{"compound": "4H-SiC", "space_group": "P63mc", "system": "As on Si's site next to a vacancy of Si, 4H polytype, charge -1, spin 1, on the quasi-cubic site of Si and the quasi-cubic site of Si, about C1 symmetry, nucleus: Si with 4 C at 1.83 to 1.90 Å, 4.92 Å from the atom with the most spin", "method": "PBEsol on HSE06 geometries", "remark": "the isotropic part lacks core polarization", "isotropic ²⁹Si hyperfine parameter A_iso [MHz]": 12.1, "²⁹Si dipolar hyperfine coupling T (A∥ = a_iso + 2T) [MHz]": 0.07}
{"compound": "clean CoSi₂(111) surface with Si–Co–Si trilayer termination", "system": "surface Co atom (bonded to 7 Si, and to C of the adsorbate; 0.4 Å below the adsorbate-free surface's top heavy atom) beside reacted acetic acid (split into C2H3O (on Co and Si) and OH (on Si)), areal coverage of 0.91 per square nanometer", "method": "r2SCAN ΔSCF on r2SCAN+rVV10 geometries", "remark": "its lab check passed, but had no case like this; other products may be lower", "ΔE_B(Co 2p3/2) relative to the substrate line [eV]": 0.40, "initial-state contribution to the substrate-referenced cobalt 2p3/2 binding-energy shift [eV]": 0.45, "core-hole screening contribution to the Co 2p3/2 BE shift relative to the substrate signal [eV]": -0.05}
{"compound": "the reaction MoOCl4* → MoOCl3* + Cl* on Si-terminated tetragonal MoSi2(112) precovered with 19.4 Mo per nm²", "system": "1.24 nm² cell", "method": "rev-vdW-DF2", "remark": "the saddle has no imaginary mode on a rigid slab; an earlier saddle may be higher", "breaking Mo-Cl bond distance at the TS [Å]": 3.37, "net atomic Bader charges summed over the adsorbate in the transition state [e]": -1.96, "ZPE correction to the forward barrier [eV]": -0.01}
{"compound": "the reaction CN* → C* + N* on Al-terminated Al3Ti(110)", "method": "harmonic transition-state theory on rev-vdW-DF2", "remark": "this method missed its lab check on barriers", "log10 of the rate constant of the forward reaction in s⁻¹ at 200 °C": 2.6, "log10 of the rate constant of the forward reaction in s⁻¹ at 300 °C": 4.4, "log10 of the rate constant of the forward reaction in s⁻¹ at 400 °C": 5.7, "log₁₀(k_−1/s⁻¹), reverse step, per site with θ = 1 for each reacting adsorbate, T = 300 °C": 1.3}
{"compound": "(Mg, Ta) co-doped layered hexagonal AlN with 25% Mg and 12.5% Ta on the cation sites, layers held flat", "system": "epitaxially strained to the (0001) plane of the wurtzite phase at -1% biaxial strain, single Al₃₀Mg₁₂Ta₆N₄₈ SQS", "method": "r2SCAN", "remark": "not checked against measurements", "unit-cell dimension a [Å]": 3.189, "c-axis length [Å]": 4.538}
{"compound": "clean Ru(0001)", "system": "reaction aniline → NHPh* + H* (by N-H scission), in-plane cell area 1.01 nm², pressure of the gas 10 Pa", "method": "transition-state theory on r2SCAN+rVV10", "remark": "this method missed its lab check on sticking probabilities; assumes that the H is carried off; with estimated vibrations", "base-10 logarithm of the per-site net rate in s⁻¹ at 150 °C, assuming no competing reactions": 4.0, "base-10 logarithm of the per-site net rate in s⁻¹ at 250 °C, assuming no competing reactions": 4.4, "base-10 logarithm of the per-site net rate in s⁻¹ at 350 °C, assuming no competing reactions": 4.3, "base-10 logarithm of the per-site net rate in s⁻¹ at 450 °C, assuming no competing reactions": 4.3}
{"compound": "Ir(111)/NiAl(110) interface (fcc/CsCl structure)", "system": "bottom-to-top order, commensurate at 13:7 surface unit cells, ≤1.4% strain, close-packed directions aligned", "method": "r2SCAN", "remark": "an idealized interface", "interlayer distance, lower Ir to upper NiAl [Å]": 2.16, "smallest Ir–Al spacing between the lower Ir and the upper NiAl [Å]": 2.49, "smallest Ir–Ni spacing between the lower Ir and the upper NiAl [Å]": 2.54}
{"compound": "gas-phase reaction CrBr → Cr + Br", "method": "ωB97M-V//PBE0-D3(BJ)", "DH_298 (bond dissociation enthalpy) [kJ/mol]": 317.8, "ΔG_rxn at 298 K and 1 bar [kJ/mol]": 292, "ΔG_rxn at 500 K and 1 bar [kJ/mol]": 274, "ΔG_rxn at 700 K and 1 bar [kJ/mol]": 256}
{"compound": "amorphous In₂O₃ with an O vacancy", "system": "mean over 13 sites with 4 In around the O site, Fermi level at the conduction band minimum, against ½O2", "method": "HSE06", "remark": "a learned potential made the glass; not checked against measurements; some of its traps are shallow in r2SCAN, and may ionise in a larger cell", "energy of formation for charge state 0 [eV]": 3.30}
{"compound": "ZrO₂:Ce (Pca2₁, Ce on 3.12% of cation sites)", "system": "at zero stress, single quasirandom Zr₃₁CeO₆₄ supercell without domain walls, tensor axes: 1 long axis, 3 along P (P = 0 in fluorite)", "method": "LDA", "remark": "not checked against measurements", "elastic tensor component C11 [GPa]": 397, "elastic tensor component C22 [GPa]": 391, "elastic tensor component C33 [GPa]": 370, "elastic tensor component C23 [GPa]": 134, "elastic tensor component C13 [GPa]": 130, "elastic tensor component C12 [GPa]": 166}
{"compound": "hydrolysis of the Al–O bond in the Al₂O₃ cluster model AlF₂(H₂O)-OAl(OH)₂(H₂O) by H2O in aqueous solution", "system": "hydrolysis in pure H₂O, 3 explicit waters in addition to the reactants", "method": "ωB97M-V/C-PCM//B3LYP-D4", "remark": "this method missed its lab check; includes the metal's uptake of water; the metal may hold too few waters; forms with a further bridge, which can be much lower, were left out", "reactant-complex free energy at 25 °C, referenced to the free reactants [kJ/mol]": -57.1, "ΔG(separated reactants → TS) at 25 °C for Al–O rupture [kJ/mol]": -0.1, "relative free energy of the product complex (PC) at 25 °C, with the sum of the isolated reactants set to zero [kJ/mol]": -16.7}
{"compound": "reaction 1/2 [Cu(Me-amd)]2(g) + [AlCl3]2(g) + 5/2 H2(g) → CuAl2(s) + CH3CHNCH3(g) + HCN(g) + 6 HCl(g)", "system": "Me-amd: N,N'-dimethylacetamidinate", "method": "rev-vdW-DF2", "remark": "this method missed its lab check, putting depositions too far uphill", "electronic energy change of the reaction, ΔE [eV]": 8.20, "reaction free energy ΔG(T = 200 °C, p_i = 1 bar for each gas) [eV]": 4.97, "reaction free energy ΔG(T = 300 °C, p_i = 1 bar for each gas) [eV]": 4.35, "reaction free energy ΔG(T = 400 °C, p_i = 1 bar for each gas) [eV]": 3.74}
{"compound": "amorphous mixed oxide of indium, gallium and zinc in the atomic proportions 2:1:2", "system": "O atom (neighbours Ga at 1.86 Å (which has 4 O), Zn at 1.94 Å (3 O), Zn at 2.05 Å (4 O), Zn at 2.06 Å (4 O); 2.91 Å from the defect) at an O vacancy (charge +1; the missing O was bonded to 2 In and 2 Zn; nearest metals Zn at 1.8 Å, Zn at 1.9 Å, In at 2.2 Å, In at 2.6 Å and Ga at 3.3 Å)", "method": "LAK on r2SCAN geometries", "remark": "not checked against measurements; a learned potential made the glass; it may ionize in a larger cell; this form is never the stable one in HSE06", "¹⁷O isotropic hyperfine coupling constant [MHz]": -63.5, "¹⁷O HFC tensor principal value of least magnitude [MHz]": -54.7, "¹⁷O HFC tensor principal value of intermediate magnitude [MHz]": -54.8, "principal ¹⁷O hyperfine coupling constant of largest magnitude [MHz]": -81.1}
{"compound": "Cu₂Cd Laves phase", "space_group": "No. 194", "system": "orientation-averaged, single crystal, diffuse surface scattering (p = 0)", "method": "PBEsol + a Boltzmann size-effect model", "remark": "not checked against measurements; its bulk resistivity comes from a calculation that missed its lab check", "295 K resistivity of a 5 nm-thick film [μΩ-cm]": 15.7, "295 K resistivity of a 10 nm-thick film [μΩ-cm]": 11.5, "295 K resistivity of a 20 nm-thick film [μΩ-cm]": 9.13, "295 K resistivity of a 50 nm-thick film [μΩ-cm]": 7.67}
{"compound": "InCp adsorbed on amorphous InGaZnO4 with 6.9 OH per nm²", "system": "molecularly adsorbed at 0.86 per nm²", "method": "RPBE-D3//r2SCAN+rVV10", "remark": "not checked against measurements; partly dissociated, with a bond stretched by over 18%; one small patch, and a learned potential made the glass; the surface is metastable, as it has a lower form", "E_slab+ads − E_slab − E_ads,free [eV]": -0.74}
{"compound": "ZnSe", "system": "interstitial hydrogen atom (Hᵢ), energetically preferred configuration in each charge state", "method": "HSE06", "remark": "not checked against measurements", "relaxation volume (charge state -1, electron reservoir at the VBM) [Å3]": 4.1, "defect relaxation volume in charge state -1 at E_F = E_CBM [Å3]": -7.5, "biaxial strain coefficient of the defect formation energy ((001) plane, tensile positive), lowest value over all orientations, charge state -1, Fermi energy at the valence-band edge [meV/%]": -17, "upper bound over defect orientations of the formation energy change per unit tensile biaxial strain in the (001) plane, charge -1, Fermi level at VBM [meV/%]": -7, "lowest slope of formation energy vs. tensile strain among defect orientations, uniaxial stress along [110], charge -1, Fermi level at the valence band maximum [meV/%]": -16, "strain coefficient of the formation energy (tension positive) for uniaxial loading along [110] with free lateral relaxation, most positive over orientations, charge -1, Fermi level at E_V [meV/%]": 9}
{"compound": "baddeleyite (ZrO₂)", "system": "fluorine atom occupying an oxygen lattice site (FO), three-coordinate oxygen site, charge state +1, defect density 1 × 10^20 cm^-3, without electron-phonon scattering, orientationally averaged", "method": "HSE06 (partly with r2SCAN force constants) + T-matrix and Boltzmann transport", "remark": "the same calculation in r2SCAN missed its lab check on dopants that give free carriers; the defect's scattering is probably a little low; the host's anharmonic force constants fit less well than usual", "loss of lattice thermal conductivity (LTC) at 300 K [%]": 3.0, "added lattice thermal resistivity Δ(1/κ_L) at 300 K [m K/kW]": 2.8}
{"compound": "amorphous mixed oxide of indium, gallium and zinc in the atomic proportions 3:1:1", "system": "O atom (of a hydroxyl; neighbours In at 2.14 Å (which has 4 O), In at 2.25 Å (6 O), In at 2.40 Å (6 O); H at 0.990 Å; 0.99 Å from the defect) at interstitial H (charge +1; as a hydroxyl; nearest metals In at 2.6 Å, In at 2.7 Å, In at 2.8 Å, Ga at 2.8 Å and In at 3.0 Å)", "method": "LAK ΔSCF on r2SCAN geometries", "remark": "a learned potential made the glass; without the cell's charged background, about 0.2 eV higher per unit of positive charge", "core-electron binding energy shift ΔCEBE of O 1s from the O mean in the defect-free film [eV]": 1.86}
{"compound": "Si", "system": "substitutional carbon impurity neighboring a substitutional platinum impurity (CSi–PtSi), charge -1, Cs but nearly C3v symmetry, local vibrational mode: the 2nd highest of 2", "method": "r2SCAN", "mode kinetic energy fraction on the defect C": 0.79, "greater of the fractional contributions to the mode kinetic energy from the 2 Si neighbours 1.93 Å away from the C of the defect": 0.10, "mode KE fraction on one Si at 1.93 Å from defect C (lower of 2 values)": 0.09, "vibration angle of the defect's C atom from a ⟨110⟩ direction [°]": 2}
{"compound": "clean W(110)", "system": "butanethiol adsorbed, in-plane cell area 1.13 nm²", "method": "r2SCAN+rVV10", "adsorption-induced dipole moment per cell, positive if its positive end points away from the surface [e Å]": 0.64, "adsorbate-induced work function shift [eV]": -1.04, "ΔZPE for adsorption [eV]": 0.03, "entropy change upon adsorption within the harmonic approximation, T = 250 °C, p = 1 bar [J/(mol K)]": -194}
{"compound": "the reaction Ta(CH3)(NH3)Cl2* → Ta(NH3)Cl2* + CH3* on N-terminated ε-TaN(10-11)", "method": "RPBE//rev-vdW-DF2", "intrinsic activation energy of the surface step, from the adsorbed reactant [eV]": 0.39}
{"compound": "SiH3CH3 adsorbed on Ni/Si-terminated NiSi(111)", "method": "r2SCAN+rVV10//rev-vdW-DF2", "remark": "the same calculation in rev-vdW-DF2 missed its lab check", "chemisorption or physisorption energy (negative if bound) [eV]": -0.42, "formation energy w.r.t. CH₄(g) + SiH₄(g) + H₂(g) [eV]": -0.16}
{"compound": "methylated amorphous SiO₂ with 2.8 × 10¹⁴ Si-CH₃/cm² and 1.4 × 10¹⁴ OH/cm² (SiOCH model)", "system": "MoCl5 adsorbed on a full inhibitor layer of (dimethylamino)trimethylsilane (bound by SiMe3(NMe2) + H* → SiC3H9* + C2H7N; 0.7 per nm²), in-plane cell area 1.45 nm²", "method": "optB88-vdW//r2SCAN+rVV10", "remark": "not checked against measurements; one patch of a glass that a learned potential made; the slab may have a lower form", "molecular adsorption energy (negative if bound) [eV]": -0.74}
{"compound": "a-InGaO (In:Ga = 3:1)", "system": "O atom (of those within 4 Å) whose 1s level changes most at interstitial H (charge -1)", "method": "r2SCAN ΔSCF", "remark": "not checked against measurements; a learned potential made the glass; some sites aren't minima in HSE06; some sites include a lasting rearrangement of the glass; most sites probably have a lower form", "site-to-site variation (1σ) in the O 1s core-level shift across 16 sites [eV]": 0.38}
{"compound": "cleavage of the Si–N bond of the silicon nitride cluster model Si(NHSiH₃)₂(OH)-NHSiH₃ by HF in aqueous solution", "system": "3 added explicit waters, c(etchant) = 1 mol/L, along the associative path", "method": "PBE0-D3(BJ)/SMD//B3LYP-D4", "remark": "this method missed its lab check", "reactant-complex free energy at 25 °C, referenced to the free reactants [kJ/mol]": 25.1, "activation free energy from the separated reactants to the first transition state (Si–F bond formation) at 25 °C [kJ/mol]": 53.4, "ΔG(INT1, adduct) at 25 °C relative to separated reactants [kJ/mol]": 0.7, "free energy of intermediate 2 (an adduct) with respect to the isolated reactants at 25 °C [kJ/mol]": 4.1, "Gibbs free energy of TS2 (Si–N bond cleavage) relative to the separated reactants at 25 °C [kJ/mol]": 11.3, "relative free energy of the product complex (PC) at 25 °C, with the sum of the isolated reactants set to zero [kJ/mol]": -23.5}
{"compound": "a-InZnO (In:Zn = 1:1)", "system": "O atom (bonded to 2 In and 2 Zn; 3.19 Å from the defect) at an O vacancy (charge 0; the missing O was bonded to 2 In and 3 Zn; nearest metals Zn at 1.7 Å, In at 2.0 Å, Zn at 2.2 Å, Zn at 2.6 Å and In at 2.6 Å)", "method": "r2SCAN", "remark": "not checked against measurements; a learned potential made the glass; with the core hole its sign may differ", "initial-state O 1s binding energy relative to the average for oxygen in the defect-free film [eV]": -0.02, "O 1s BE shift (initial state only, same atom, defective minus pristine) [eV]": 0.26}
{"compound": "Al₀.₆₇Sc₀.₃₃N (wurtzite), Mg content 2.08% and Hf content 2.08% of cation sites", "system": "zero stress, single Al₃₀Sc₁₆HfMgN₄₈ SQS, monodomain state", "method": "r2SCAN+rVV10", "remark": "not checked against measurements", "e33 [C/m2]": 2.62, "e31 [C/m2]": -0.74, "e15 [C/m2]": -0.23, "clamped-film piezoelectric coefficient e31,f [C/m2]": -2.51}
{"compound": "the reaction HfNCl2* + H* → HfNCl* + HCl* on Hf/N-terminated HfN(100)", "method": "harmonic transition-state theory on rev-vdW-DF2", "remark": "this method missed its lab check on barriers; the program warned about an electronic state; freeing the products takes more than this barrier; a much lower path may exist; only an estimate, as no saddle converged; a reactant or product has no intact minimum", "common logarithm of the rate constant of the forward reaction in s⁻¹ per site, at 200 °C and unit coverages": -19.2, "common logarithm of the rate constant of the forward reaction in s⁻¹ per site, at 300 °C and unit coverages": -13.4, "common logarithm of the rate constant of the forward reaction in s⁻¹ per site, at 400 °C and unit coverages": -9.4}
{"compound": "3-layer stack of InSe in AbbA CaaC AbbA stacking", "system": "stacking read from the bottom up, capitals denote anions, perpendicular displacement field D/ε0, positive from bottom to top, ions clamped, steps taken as upper minus lower vacuum with the bare field's potential drop subtracted", "method": "r2SCAN+rVV10", "remark": "not checked against measurements", "potential step ΔV under a vertical field of 2 V/nm [mV]": 4323.6}
{"compound": "amorphous MoO₃, OH coverage 4.1 nm⁻² (native MoOx model)", "system": "reaction O-H* + MoO2Br2 → O-MoO2Br* + HBr, in-plane cell area 1.46 nm²", "method": "r2SCAN+rVV10", "remark": "this method missed its lab check on barriers; from a constrained structure, not a true saddle; one patch of a glass that a learned potential made", "ΔE‡ (from the adsorbed state) [eV]": 0.98, "TS energy relative to separated reactants [eV]": 0.02}
{"compound": "2H-MoS₂", "system": "carbon atom occupying a sulfur lattice site neighboring a titanium atom occupying a molybdenum lattice site (CS–TiMo), 2H polytype, at the measured lattice, charge -1, Cs symmetry, local vibrational mode: the 2nd highest of 3", "method": "r2SCAN", "harmonic vibrational frequency [1/cm]": 628, "harmonic vibrational wavenumber after ¹²C → ¹³C isotopic substitution of the defect's C [1/cm]": 606}
{"compound": "CuCl2(001)", "system": "reaction Cu* + Cl* + HBr(g) → CuBr* + HCl(g) at a top Cu atom (originally bonded to 4 Cl), 1.67 nm² cell", "method": "HSE06-D3(BJ)//r2SCAN+rVV10", "remark": "not checked against measurements; a lower magnetic state may exist", "reaction energy for uptake of the ligand [eV]": -0.19}